formula & space group & theory & mean distance from the Ir site to its first shell of neighbours [Å] \\
\hline
Ir3Al4 & C2/m & PBEsol & 2.597 \\
Ir2Pd4Ge2Si & Pm & PBE & 2.810 \\